Calculated properties

| crystal | symmetry | theory | modulus of elasticity in shear [GPa] | Young modulus [GPa] | negative ratio of transverse to axial strain | density [g/cc] | bulk modulus [GPa] | universal anisotropic index |
|---|---|---|---|---|---|---|---|---|
| BCa2Ir2Si2 | C2/m, no. 12 | r2SCAN meta-GGA | 61.0 | 153 | 0.25 | 7.12 | 101 | 0.59 |
| AsBaOZn | P-3m1, no. 164 | r2SCAN meta-GGA | 28.2 | 73.8 | 0.31 | 5.59 | 64.6 | 0.39 |